Simulation summary

* Mo [Im-3m, No. 229], in uniaxial strain normal to (111), lateral lattice held: r2SCAN (remark: not checked against measurements; in r2SCAN an instability sets in before the peak) theoretical strength σth without Poisson contraction (uniaxial strain, first Cauchy stress peak) 45.6 GPa, ε_eng at peak tensile stress 33 %, ideal strength divided by the uniaxial-strain modulus 0.113
* GaN [P63mc, No. 186], wurtzite structure, in uniaxial strain normal to (10-10), lateral lattice held: RPBE (remark: not checked against measurements) theoretical strength σth without Poisson contraction (uniaxial strain, first Cauchy stress peak) 29.0 GPa, ε_eng at peak tensile stress 15 %
* Si3N4 [P63/m, No. 176], β-Si3N4-type structure, in uniaxial strain normal to (11-20), lateral lattice held: PBEsol (remark: not checked against measurements) theoretical strength σth without Poisson contraction (uniaxial strain, first Cauchy stress peak) 55.1 GPa, ε_eng at peak tensile stress 21 %
* Ta [Im-3m, No. 229], in uniaxial strain normal to (111), lateral lattice held: PBEsol (remark: not checked against measurements; in r2SCAN an instability sets in before the peak) theoretical strength σth without Poisson contraction (uniaxial strain, first Cauchy stress peak) 37.5 GPa, ε_eng at peak tensile stress 42 %
* C [Fd-3m, No. 227], in uniaxial strain normal to (100), lateral lattice held: PBEsol (remark: not checked against measurements; in r2SCAN an instability sets in before the peak) theoretical strength σth without Poisson contraction (uniaxial strain, first Cauchy stress peak) 228.0 GPa, ε_eng at peak tensile stress 39 %
* Cu [Fm-3m], in uniaxial strain normal to (100), lateral lattice held: PBEsol (remark: not checked against measurements; in r2SCAN an instability sets in before the peak) theoretical strength σth without Poisson contraction (uniaxial strain, first Cauchy stress peak) 28.2 GPa, ε_eng at peak tensile stress 33 %
* Al [Fm-3m, No. 225], in uniaxial strain normal to (110), lateral lattice held: RPBE (remark: not checked against measurements; the functionals may not fail in the same way; in r2SCAN an instability sets in before the peak) theoretical strength σth without Poisson contraction (uniaxial strain, first Cauchy stress peak) 10.4 GPa, ε_eng at peak tensile stress 54 %
* Si [Fd-3m, No. 227], in uniaxial strain normal to (100), lateral lattice held: r2SCAN (remark: not checked against measurements) theoretical strength σth without Poisson contraction (uniaxial strain, first Cauchy stress peak) 30.0 GPa, ε_eng at peak tensile stress 30 %, ideal strength divided by the uniaxial-strain modulus 0.178
* AlN [P63mc, No. 186], wurtzite structure, in uniaxial strain normal to (11-20), lateral lattice held: RPBE (remark: not checked against measurements; in r2SCAN an instability sets in before the peak) theoretical strength σth without Poisson contraction (uniaxial strain, first Cauchy stress peak) 44.1 GPa, ε_eng at peak tensile stress 27 %
* Al2O3 [R-3c, No. 167], corundum-type structure, in uniaxial strain normal to (10-10), lateral lattice held: HSE06 on r2SCAN geometries (remark: not checked against measurements) uniaxial-strain theoretical strength σth (estimated at the strain of the r²SCAN stress peak) 37.6 GPa
* InP [F-43m, No. 216], in uniaxial strain normal to (110), lateral lattice held: RPBE (remark: not checked against measurements) theoretical strength σth without Poisson contraction (uniaxial strain, first Cauchy stress peak) 10.5 GPa, ε_eng at peak tensile stress 24 %
* Ir [Fm-3m, No. 225], in uniaxial strain normal to (111), lateral lattice held: PBEsol (remark: not checked against measurements; in r2SCAN an instability sets in before the peak) theoretical strength σth without Poisson contraction (uniaxial strain, first Cauchy stress peak) 55.6 GPa, ε_eng at peak tensile stress 18 %